First-principles data

crystal, symmetry, functional, result
Mg₃₀CrTiO₃₂, P4/mmm, r2SCAN+U, Bader partial charge averaged over Mg sites 1.74 e; Bader partial charge averaged over Cr sites 1.41 e; Bader partial charge averaged over Ti sites 1.51 e; Bader partial charge averaged over O sites -1.73 e
KEu₂Si₄O₁₀F, P2₁/c, r²SCAN, Bader partial charge averaged over K sites 0.89 e; Bader partial charge averaged over Eu sites 1.66 e; Bader partial charge averaged over Si sites 3.33 e; Bader partial charge averaged over O sites -1.67 e; Bader partial charge averaged over F sites -0.84 e